First-principles data

Sr2IrN (space group P4/mmm), 193Ir Mössbauer spectrum / r2SCAN+rVV10 / isomer shift (IS) at the Ir site relative to Ir metal: 1.72 mm/s
Zn₄IrHf₅ (space group #123), Ir-193 Mossbauer data / DFT-r2SCAN / isomer shift (IS) at the Ir site relative to Ir metal: 1.64 mm/s
Al₄GaIrY (space group #123), Ir-193 Mossbauer data / DFT-r2SCAN / isomer shift (IS) at the Ir site relative to Ir metal: 0.72 mm/s
FeIr2Cu (space group C2/m), 193Ir Mössbauer spectrum / DFT-r2SCAN / isomer shift (IS) at the Ir site relative to Ir metal: 0.43 mm/s
In₅IrPr (space group #123), Ir-193 Mossbauer data / DFT-r2SCAN / isomer shift (IS) at the Ir site relative to Ir metal: -0.80 mm/s
SrIrAl2 (space group R3m), 193Ir Mössbauer spectrum / DFT-r2SCAN / isomer shift (IS) at the Ir site relative to Ir metal: 1.05 mm/s
ZnIrNb (space group #63), Ir-193 Mossbauer data / DFT-r2SCAN / isomer shift (IS) at the Ir site relative to Ir metal: 1.65 mm/s
LaIrAuSn2 (space group P4/nmm), 193Ir Mössbauer spectrum / DFT-r2SCAN / isomer shift (IS) at the Ir site relative to Ir metal: 0.10 mm/s
IrRh₄Ni (space group #36), Ir-193 Mossbauer data / DFT-r2SCAN / isomer shift (IS) at the Ir site relative to Ir metal: 0.73 mm/s
Y2Fe2RhIr2B4 (space group Fmmm), 193Ir Mössbauer spectrum / DFT-r2SCAN / isomer shift (IS) at the Ir site relative to Ir metal: 1.14 mm/s
IrRhY₄ (space group #15), Ir-193 Mossbauer data / DFT-r2SCAN / isomer shift (IS) at the Ir site relative to Ir metal: 2.54 mm/s
IrNb₂B₂ (space group #127), Ir-193 Mossbauer data / DFT-r2SCAN / isomer shift (IS) at the Ir site relative to Ir metal: 0.90 mm/s
Ir₂Rh₃Co₄ (space group #12), Ir-193 Mossbauer data / DFT-r2SCAN / isomer shift (IS) at the Ir site relative to Ir metal: 0.73 mm/s
Ir₂RhW₂B₅ (space group #44), Ir-193 Mossbauer data / DFT-r2SCAN / isomer shift (IS) at the Ir site relative to Ir metal: 0.02 mm/s
SrIrAl (space group Pbcm), 193Ir Mössbauer spectrum / DFT-r2SCAN / isomer shift (IS) at the Ir site relative to Ir metal: 1.11 mm/s
Sc2IrGa6 (space group Cmmm), 193Ir Mössbauer spectrum / DFT-r2SCAN / isomer shift (IS) at the Ir site relative to Ir metal: -0.40 mm/s
Zn₄IrNi₃ (space group #47), Ir-193 Mossbauer data / DFT-r2SCAN / isomer shift (IS) at the Ir site relative to Ir metal: -0.88 mm/s
TiNb14Ir (space group Cmmm), 193Ir Mössbauer spectrum / DFT-r2SCAN / isomer shift (IS) at the Ir site relative to Ir metal: 1.56 mm/s
Ir₂RhMg₅ (space group #55), Ir-193 Mossbauer data / DFT-r2SCAN / isomer shift (IS) at the Ir site relative to Ir metal: -0.42 mm/s
Zn₃Ir₂Mg₂ (space group #12), Ir-193 Mossbauer data / DFT-r2SCAN / isomer shift (IS) at the Ir site relative to Ir metal: 0.43 mm/s
Ir₂MgSc₈ (space group #12), Ir-193 Mossbauer data / DFT-r2SCAN / isomer shift (IS) at the Ir site relative to Ir metal: 2.26 mm/s
Zn₃Ir₂RhZr₃ (space group #189), Ir-193 Mossbauer data / DFT-r2SCAN / isomer shift (IS) at the Ir site relative to Ir metal: 1.66 mm/s
Fr3IrH6 (space group Fm-3m), 193Ir Mössbauer spectrum / DFT-r2SCAN / isomer shift (IS) at the Ir site relative to Ir metal: 0.01 mm/s / Mössbauer quadrupole splitting of iridium: 0.00 mm/s
NiIrSbO6 (space group P42nm), 193Ir Mössbauer spectrum / DFT-r2SCAN / isomer shift (IS) at the Ir site relative to Ir metal: -0.22 mm/s
PdIrMg₄Si₂ (space group #187), Ir-193 Mossbauer data / DFT-r2SCAN / isomer shift (IS) at the Ir site relative to Ir metal: 0.58 mm/s
Al₂Ir₃Y (space group #191), Ir-193 Mossbauer data / DFT-r2SCAN / isomer shift (IS) at the Ir site relative to Ir metal: 0.29 mm/s
Ir₂RhNpB₂ (space group #65), Ir-193 Mossbauer data / DFT-r2SCAN / isomer shift (IS) at the Ir site relative to Ir metal: 0.15 mm/s
Ir₂Ba₅O₁₀ (space group #20), Ir-193 Mossbauer data / DFT-r2SCAN / isomer shift (IS) at the Ir site relative to Ir metal: 0.09 mm/s
PdIr₂Mg₃GdLa₂ (space group #38), Ir-193 Mossbauer data / DFT-r2SCAN / isomer shift (IS) at the Ir site relative to Ir metal: 2.31 mm/s
IrHg₂Br₈ (space group #12), Ir-193 Mossbauer data / r2SCAN+rVV10 / isomer shift (IS) at the Ir site relative to Ir metal: -1.15 mm/s
La6IrIn3 (space group Pnnm), 193Ir Mössbauer spectrum / DFT-r2SCAN / isomer shift (IS) at the Ir site relative to Ir metal: 2.76 mm/s
Pd₂IrLa₄ (space group #12), Ir-193 Mossbauer data / DFT-r2SCAN / isomer shift (IS) at the Ir site relative to Ir metal: 3.68 mm/s